Computed values

Formula & Symmetry & Case & Theory & Remark & Result \\
\hline
Sr5CaZn4 & P4/mmm & - & r2SCAN & - & DOS within ~0.2 eV of E$_F$ 0.799 states/eV per atom \\
Ti-Cr-Ir compound Ti$_2$CrIr & Fm-3m & (110) surface plane, 4.3 Å film & r²SCAN+rVV10 & doubtful: it includes the strain energy of another functional's geometry & E$_{surf}$ 2.38 J/m^2 \\
Ba$_2$Pt$_8$As (barium platinum arsenide) & Cm & point defect Vac$_{\mathrm{Ba}}$[0], 33-atom cell & PBEsol & - & DOS within ~0.4 eV of E$_F$ 0.594 states/eV per atom \\
Li$_4$SrAs$_2$ (lithium strontium arsenide) & R-3m & point defect Bi$_{\mathrm{As}}$, 1 in 14 & B3PW91 & - & calculated widest gap in the density of states around E$_F$ 1.929 eV; calculated E$_{gap}$ (HOMO-LUMO) 1.929 eV \\